Calculated properties

- Bi$_{3}$As$_{5}$ (R3m), pressure: 3 GPa: PW91 (remark: doubtful) density of states within about 0.2 eV of the Fermi level 0.078 states/eV per atom
- SrSnPb$_{2}$ (P4/mmm): PBE+D3(BJ) (remark: doubtful) density of states within about 0.2 eV of the Fermi level 0.371 states/eV per atom, mean Fermi velocity 4.942 10⁵ m/s
- Ru (Fm$\bar{3}$m): GGA-PBE density of states within about 0.2 eV of the Fermi level 1.058 states/eV per atom, mean Fermi velocity 6.930 10⁵ m/s, shear modulus (Hill average) 180.9 GPa, Young's modulus (Hill average) 455.0 GPa, elastic constant C11 469.3 GPa, elastic constant C12 234.7 GPa; vs experimental value: Ru (hcp, P63/mmc): shear modulus = 173 GPa (298 K, annealed), Young's modulus = 431.49 GPa
- BiRuAl$_{2}$O$_{6}$ (R3): GGA-PBE density of states within about 0.2 eV of the Fermi level 0.446 states/eV per atom, spin polarisation near the Fermi level -97.47 %, largest spin moment on one atom 0.571 μB